First-principles data

Compound; Symmetry; Functional; Remark; Highest optical phonon frequency at Γ [cm-1]
MgNiO2; R-3m; r2SCAN+U; without LO-TO splitting; 569
B2 WMo; Pm-3m; r²SCAN; without LO-TO splitting; 187
GaPOS3; P1; r²SCAN; without LO-TO splitting; 978
Ca2CrNbO6; P21/c; r2SCAN+U; without LO-TO splitting; 805
Sr2RuH6; Fm-3m; r²SCAN; without LO-TO splitting; 1786
Mg5Ni3O8; R-3m; r2SCAN+U; without LO-TO splitting; 579
ZnSn(BO3)2; R-3; r²SCAN; without LO-TO splitting; 1242
Na4Ag2AsP; Amm2; r²SCAN; without LO-TO splitting; 311